Crystal  Space group  Case  Method  Remark  Lattice thermal conductivity at room temperature for a defect concentration of 1 × 10²¹ cm⁻³ [W/m·K]
4H-SiC  P63mc  F on C's site, 4H polytype, hexagonal (h) C site, charge +3, no free-carrier scattering, averaged over directions  r2SCAN + T-matrix and Boltzmann transport  this method missed its lab check on dopants that give free carriers; the defect's scattering is probably a little low; rough, as it's largely extrapolated to long waves; rough, as a distortion around the defect is nearly unstable  65.4